First-principles data

Q: What does DFT (r2SCAN) give for the (11-20) face of trigonal CdCl6InTi in P312, trigonal (13.2 Å film)?
A: The surface formation energy is 0.15 J m-2.

Task: estimate the r2SCAN+rVV10 result for the (100) face of orthorhombic FeLuO3 in Pnma, orthorhombic (8.3 Å film).
Answer: EA 4.46 eV

Task: estimate the DFT (r2SCAN) result for a neutral Ti monovacancy in tetragonal C2Hf3N2Ti in P4/mmm, tetragonal (32-atom cell).
Answer: average nearest-neighbor outward relaxation at the defect site 0.168 Å and largest atomic shift in the host crystal 0.171 Å

Q: What does AM05 give for the (11-20) face of trigonal CoCu4Ni in P3m1, trigonal (6.2 Å film)?
A: The average DOS within approximately ±0.2 eV of the Fermi level is 0.763 states/eV per atom, the near-EF spin polarization is -55.25 % and the maximum site-projected spin moment is 1.874 μB.

Task: estimate the N12 result for monoclinic FeNi2Pd8 in C2/m, monoclinic.
Answer: net magnetic moment μ 0.65 μ_B/atom

Q: What does r2SCAN+D3(BJ) give for a neutral Zn vacancy (14-fold site) in Cu4Zn8Sn in C2/m (26-atom cell)?
A: The average DOS within approximately ±0.4 eV of the Fermi level is 0.275 states/eV per atom.

Q: What does HISS give for tetragonal Ru2Si2Zr in I4/mmm, tetragonal?
A: The elastic stiffness coefficient c33 is 367.8 GPa, the elastic stiffness coefficient c44 is 89.18 GPa, the Poisson's ratio νH in the Hill approximation is 0.289, the vL (polycrystal) is 6.918 km/s, the vt (polycrystal) is 3.765 km/s and the ΘD (elastic) is 505.2 K.

Task: estimate the HSE12s result for the (110) face of cubic AgCl6Rb2Rh in Fm-3m, cubic (10.5 Å film).
Answer: calculated minimum direct band gap 2.184 eV

Q: What does DFT (r2SCAN) give for O3-CoNaO2?
A: The volume per atom is 9.3 Å^3/atom.

Task: estimate the SevenNet-l3i5 (machine-learned potential) result for the (0001) face of hexagonal NbRu3 in P63/mmc, hexagonal (6.5 Å film).
Answer: surface formation energy 1.80 J m-2

Q: What does MACE-MPA-0 (machine-learned potential) give for a neutral Fe monovacancy in skutterudite As12CeFe4 (34-atom cell, from the pure elements)?
A: The E_form is 2.50 eV.

Task: estimate the PBEsol+D3(BJ)-ATM result for the (010) face of orthorhombic KNa2P in Pmmn, orthorhombic (12.8 Å film).
Answer: calculated minimum direct band gap 0.512 eV

Q: What does hybrid DFT (HSE06) give for Sb substituting for Se in ZnSe in P42/mnm (1 in 16) (remark: doubtful: it includes the strain energy of another functional's geometry)?
A: The substitution energy E_sub is 3.01 eV.

Q: What does DD-r2SCANH give for orthorhombic CrInO6Sc in Fmm2, orthorhombic?
A: The calculated electronic band gap is 3.35 eV.

Task: estimate the HSE03 result for a K-on-Sr substitution (9-fold site) in Ruddlesden–Popper O7Sr3V2 in I4/mmm, tetragonal (1 in 12).
Answer: net spin magnetisation per cell 7 μB and maximum site-projected spin moment 0.971 μB

Task: estimate the DFT (r2SCAN) result for monoclinic Cd8S7SeTe2Zn2 in C2, monoclinic.
Answer: effective mass of electrons 0.13 m_e